| formula | symmetry | case | theory | remark | electron band mass [m₀] | lab value |
|---|---|---|---|---|---|---|
| AlSbO4 | P3221 | - | DFT (PBE) | - | 0.49 | - |
| AlSc2InN4 | I4/mmm, no. 139 | - | DFT (PBE) | - | 0.31 | - |
| NaLiGa2Se4 | C2221 | +1.5% uniaxial strain along [010], other dimensions held | DFT (PBEsol) | - | 0.24 | - |
| AgCuCl2 | P3m1, no. 156 | biaxially strained by +1.2% in the (0001) plane | AM05 | - | 0.26 | - |
| TiGe2O6 | C2 | - | LDA+U | - | 1.03 | - |
| AlGa2P3 | I-4m2, no. 119 | biaxially strained by +3% in the (001) plane | DFT (PBEsol) | - | 0.33 | - |
| HfSiC2 | P3m1, no. 156 | - | DFT (PBE) | - | 0.56 | - |
| Al3As2Sb | P3m1, no. 156 | - | RPBE | - | 0.11 | - |
| Ga3Ti2AlO9 | P-3m1, no. 164 | - | DFT (PBE) | - | 0.73 | - |
| InGa3Se4 | P3m1 | +1% biaxial strain in the (0001) plane | r2SCAN+rVV10 | - | 0.12 | - |
| CaIn2Si2O8 | P-3c1 | - | vdW-DF-cx | - | 0.46 | - |
| W3MoS4Se4 | Cm, no. 8 | +1.6% equibiaxial strain in (100), other strain components zero | GFN1-xTB (tight binding) | - | 0.81 | - |
| Cd2Mg3Se3Te2 | R3m, no. 160 | - | DFT (PBEsol) | - | 0.13 | - |
| dolomite-type MgCdC2O6 | R-3, no. 148 | shear strain of +1.8% between the [1-100] and [0001] directions | DFT (PBE) | - | 0.89 | - |
| K2TaNbO6 | R3m, no. 160 | +4.5% equibiaxial strain in (0001), other strain components zero | DFT (PBE) | - | 1.69 | - |
| In4Ga4S3Se5 | P3m1 | +4.5% shear strain between [1-100] and [0001] | RPBE+D3 | - | 0.14 | - |
| SrCaAsI | Pmm2, no. 25 | +1% equibiaxial strain in (001), other strain components zero | LAK | - | 0.31 | - |
| KSn2Cl5 | I4/mcm, no. 140 | under 1 GPa pressure | r2SCAN meta-GGA | doubtful | 0.48 | - |
| MgZnO2 | R-3m, no. 166 | biaxially strained by +1% in the (0001) plane | DFT (PBE) | - | 0.25 | - |
| w-BN | P6_3mc, no. 186 | +1.6% equibiaxial strain in (11-20), other strain components zero | GFN1-xTB (tight binding) | - | 1.33 | - |
| Ca2Nb2O7 | Cmc21 | - | DFT (PBEsol) | - | 1.25 | - |
| SnSi5C6 | P3m1, no. 156 | - | DFT (PBE) | - | 0.45 | - |
| AgNO2 | Imm2, no. 44 | uniaxial strain ∥ [100]: +1.2% | rVV10 | - | 1.72 | - |
| GeSi2O6 | C222, no. 21 | uniaxial strain ∥ [010]: +3% | DFT (PBE) | - | 0.54 | - |
| YbMg2SbBi | P3m1, no. 156 | -2.25% strain along [0001], no Poisson relaxation | DFT (PBE) | - | 0.25 | - |
| Pb2ZrSnO6 | P4/mmm, no. 123 | - | r2SCAN+rVV10 | - | 0.29 | - |
| TiPtS2Se2 | P2/m, no. 10 | - | rev-vdW-DF2 | doubtful: the gap is so narrow that the bands may be inverted | 0.33 | - |
| 15R-SiC | R3m | - | GFN1-xTB (tight binding) | - | 0.55 | electron mass = 1 m_e (15R) |
| Ga4TeSe2S | P3m1 | - | PBE+D3(BJ) | - | 0.11 | - |
| GeSi2N4 | P21/m | +3% shear strain between [010] and [100] | DFT (PBE) | - | 0.42 | - |
| Sr2HfTiO6 | Amm2, no. 38 | - | DFT (PBE) | doubtful | 2.22 | - |
| trigonal Se | - | - | rVV10 | - | 0.13 | - |